A Co-for-Ca substitution (CoCa) (4-fold site) in orthorhombic dicalcium silicide (1 of 16 replaced) was studied in LDA (remark: doubtful: it includes the strain energy of another functional's geometry), where its substitution energy equals 2.23 eV. Within r2SCAN, a (11-20)-oriented surface of cadmium hafnate (CdHfO3) in R3c, no. 161 (11.0-Å-thick slab) is found to have an ionization potential of 6.55 eV. Ge3C in P63mc, no. 186 was studied in MACE-MPA-0 (machine-learned potential), where its energy of formation equals 0.46 eV per atom. Within PBE, In6Au6ZrHf3 in I-42m, no. 121 is found to have a density of 12.73 g/cm³, a mean distance to the nearest neighbour of 3.032 Å, a lattice constant a of 6.081 Å, a lattice constant c of 17.61 Å, a mean distance from Zr to its 12 nearest neighbours of 3.049 Å and a mean distance from Hf to its 12 nearest neighbours of 3.071 Å.